Simulation summary

trimethyl(pyrrolidino)silane adsorbed on amorphous HfO2 with 6.7 OH per nm², intact molecule, surface coverage 0.84 nm^-2; r2SCAN+rVV10 (remark: one small patch, and a learned potential made the glass); shortest N(adsorbate)-Hf(surface) bond length 2.68 Å; largest change in silicon-nitrogen bond length on adsorption 0.073 Å; largest change in carbon-nitrogen bond length on adsorption 0.034 Å; largest change in carbon-hydrogen bond length on adsorption -0.019 Å